When the first intermediate in the aqueous cleavage of the Si-N bond of SiH2(NH2)-NHSiH3 (a cluster model of hydrogen-rich nitride or polysilazane) by HF (3 further explicit waters, etchant at 1 mol/L, associative path; at this point: adduct) is calculated with ωB97M-V/SMD//B3LYP-D4, the Si-N WBO (bond to leaving group) is 0.75, the net atomic charge of the silicon centre from intrinsic atomic orbitals is 1.31 e, the IAO partial charge of the leaving nitrogen atom is -1.17 e and the Wiberg bond order of the new Si–F bond is 0.46.
We ran HSE06 on r²SCAN+rVV10 geometries on 2H-WS2 (P63/mmc) with V on 4.17% of the W sites (7.7×10²⁰ cm⁻³) (bulk layered crystal, periodic array of neutral dopants, at the undoped r2SCAN+rVV10 lattice, no spin-orbit coupling) (remark: not checked against measurements) and found that its carrier group velocity at the Fermi surface divided by that of the pristine host band, corrected for the array's zone folding is 1, its unfolded-band spectral weight at kF is 90 %, its contribution of vanadium orbitals to the band on the Fermi surface (FS) is 11 % and its projected weight of the undoped band on the atom to be replaced, at the Fermi surface is 2.9 %.
We ran B2GP-PLYP-D3(BJ)//ωB97X-D3(BJ) on the Br⁻ + RhBr₂⁺ ion-pair channel of gas-phase RhBr₃ under electron impact (remark: not checked against measurements; a ground state's spin is unsure; spin-contaminated) and found that its thermodynamic threshold (T = 0 K) is 8.41 eV.
We ran HISS on interstitial B in monoclinic HfO2 (P21/c) (net spin 1 μB at charge -2 and 0 μB at charge -3, in a metastable form at charge -2) (remark: one charge is never the lowest (negative U); the host also self-traps holes; such values missed their lab check) and found that its Eem for hole capture at q = -3 (vertical, if radiative) is 4.24 eV and its optical ionization energy (vertical) for hole detrapping from charge -2 is 6.17 eV.
When the reaction Rh(acac)(cod)(g) + 11/4 chd(g) → Rh(s) + 55/12 C6H6(g) + 2 CO(g) + 27/4 H2(g) (acac: acetylacetonate, chd: 1,3-cyclohexadiene, cod: 1,5-cyclooctadiene) is calculated with rev-vdW-DF2 (remark: this method missed its lab check, putting depositions too far uphill), the electronic reaction energy ΔEr is 3.10 eV, the reaction free energy at 200 °C with each gas at 1 bar is -4.53 eV, the reaction free energy at 300 °C with each gas at 1 bar is -5.79 eV and the reaction free energy at 400 °C with each gas at 1 bar is -7.07 eV.
We ran HSE06 ΔSCF on r²SCAN+rVV10 geometries on a surface C atom (bonded to 3 H and Si; 0.8 Å below the surface's top heavy atom; one of 6 alike) of (101)-oriented α-cristobalite SiO₂ with surface concentrations of 2.4 × 10¹⁴ OSi(CH3)3/cm² and 2.4 × 10¹⁴ OH/cm² (remark: its lab check passed, but had no case like this; one of several forms of this termination) and found that its carbon 1s ionisation energy referred to the vacuum level and calibrated against one measured line is 288.86 eV.
When the gas-phase reaction Ti(nPr)Cl3 → TiCl3 + nPr is calculated with r²SCAN-D4//PBE0-D3(BJ), the ΔH_diss(298 K) of the bond is 213.9 kJ/mol.
We ran DFT (r2SCAN) on Sr on In's site in bixbyite In2O3 (Ia-3) (on the 8a site with 6 O neighbours at a mean 2.18 Å) and found that its number of singly occupied orbitals in the +2 charge state is 1, its number of singly occupied orbitals in the +1 charge state is 0.0, its number of singly occupied orbitals in the 0 charge state is 1 and its number of singly occupied orbitals in the -1 charge state is 0.0.
We ran DFT (r2SCAN) on the Ta-substituted (112)[1-10] STGB (Mo site) of C11b MoSi₂ (4.89 at/nm² of solute) and found that its shortest tantalum-silicon distance is 2.61 Å, its Bader charge of the Ta solute is 1.02 e and its normal expansion relative to the clean grain boundary is 0.10 Å.
When gaseous Ni(acac) (name: (acetylacetonato)nickel) is calculated with binary-encounter-Bethe (BEB) theory on Hartree-Fock orbitals with an ωB97M-V threshold (remark: not checked against measurements; Hartree-Fock's electronic state may differ from DFT's), the total electron impact ionisation cross-section at 50 eV is 13.8 Å², the total electron impact ionisation cross-section at 70 eV is 15.2 Å², the total electron impact ionisation cross-section at 100 eV is 15.4 Å², the total electron impact ionisation cross-section at 200 eV is 13.1 Å², the total electron impact ionisation cross-section at 500 eV is 8.24 Å² and the total electron impact ionisation cross-section at 1000 eV is 5.17 Å².
We ran r²SCAN+rVV10 on a free-standing (011) film of 8 cation layers cut from monoclinic (P21/c) ZrO2 (with 3 × (O added as a peroxide) on each face per 38 Å² cell) (remark: not checked against measurements) and found that its ⟨M–O⟩ bond length of 3-coordinated surface O atoms is 2.13 Å, its average q_Bader of surface O bound to 3 cations is -1.30 e, its mean bond length of peroxide O bound to 2 cations (at the surface) is 2.19 Å, its mean Bader charge of peroxide O bound to 2 cations (at the surface) is -0.65 e, its mean bond length of peroxide O bound to 3 cations (at the surface) is 2.19 Å and its mean Bader charge of peroxide O bound to 3 cations (at the surface) is -0.73 e.
When the reaction SiHCl3(g) → SiHCl2* + Cl* (dissociative adsorption) at two neighbouring top atoms (bare Si and bare Si) on otherwise H-covered Si(111) (1.15 nm² cell) is calculated with RPBE//r²SCAN+rVV10 (remark: r2SCAN+rVV10 missed its lab check on barriers), the activation barrier relative to the adsorbed state is 0.29 eV, the transition-state energy relative to the separated reactants is 0.49 eV, the reverse activation energy is 2.23 eV and the max(Ej − Ei) over all states i and later states j of the reaction path is 0.49 eV.
When the aqueous cleavage of the Si-O bond of Si(OH)2F-OSiH3 (a cluster model of SiO2) by water (helped by acetic acid) (3 additional explicit water molecules, 1 M etchant, associative mechanism) is calculated with ωB97M-V/C-PCM//B3LYP-D4 (remark: this method missed its lab check), the Gibbs free energy of the reactant complex relative to the separated reactants at 25 °C is 15.4 kJ/mol, the ΔG of TS1 for Si-O bond formation at 25 °C with respect to the separate reactants is 44.5 kJ/mol, the Gibbs energy change from the separated reactants to the first intermediate (adduct) at 25 °C is 35.8 kJ/mol, the Gibbs free energy change from the isolated reactants to the second transition state (involving 2 H transfers) at 25 °C is 59.6 kJ/mol, the second-intermediate free energy referenced to the free reactants (adduct, 25 °C) is 60.9 kJ/mol and the G(INT3, adduct) − G(separated reactants) at 25 °C is 55.2 kJ/mol.
We ran RPBE//rev-vdW-DF2 on MoO₂Cl₂(a) → MoO₂Cl(a) + Cl(a) on the Si-terminated (110) face of Mo₃Si (remark: it probably has a faster way to split; the top lies below the separated reactants or products) and found that its transition-state energy relative to the adsorbed reactant is -0.01 eV and its energy of the activated complex relative to the reactant in the gas phase is -0.98 eV.
We ran B3LYP-D4/C-PCM on the second intermediate species formed as HF splits the silicon–germanium bond of SiH(OH)₂-GeH₃ (a cluster mimicking SiGe) in aqueous solution (3 further explicit waters, etchant at 1 mol/L, associative path; at this point: with the bond broken and a new group on the center) and found that its Si-Ge bond distance (bond to the leaving group) is 4.468 Å, its new Si–F bond length is 1.617 Å and its entering group–reaction centre–leaving group bond angle is 138 °.
When the Cl⁻ + BCl(NH₃)⁺ ion-pair channel of gas-phase BCl₂(NH₃) under electron impact is calculated with PBE0-D3(BJ)//ωB97X-D3(BJ) (remark: not checked against measurements), the thermodynamic threshold (T = 0 K) is 7.42 eV.